Simulation summary

Zr₂Ni₂GeSb(110) surface (I-42d) (8.4 Å film) was studied in r2SCAN+rVV10, where its computed VBM–CBM gap equals 0.00 eV.

Si substituting for Al in PtZn2Al (P63/mmc) (1 in 8) was studied in DFT-PBEsol, where its average DOS within approximately ±0.4 eV of the Fermi level equals 0.204 states/eV per atom.

Within DD-RSH-CAM, a palladium-on-aluminum substitution (PdAl) in MgAl₂O₄ spinel (1 in 16) is found to have a computed widest DOS gap near the Fermi level EF of 5.287 eV, a computed energy gap between occupied and unoccupied states of 5.287 eV, a net spin magnetization integrated over the cell of 1 μ_B and a max. atomic spin moment ms of 0.672 μ_B.

Within DFT-r2SCAN, Nb substituting for Ge in Ag2GeTe3 (Cc) (1 in 6) is found to have an a-axis length of 7.640 angstrom, a lattice parameter b of 13.55 angstrom, a length of lattice vector c of 7.676 angstrom, a ⟨d⟩ from the doped site to its 4 NNs of 2.661 angstrom and a change in average atomic volume of 0.584 %.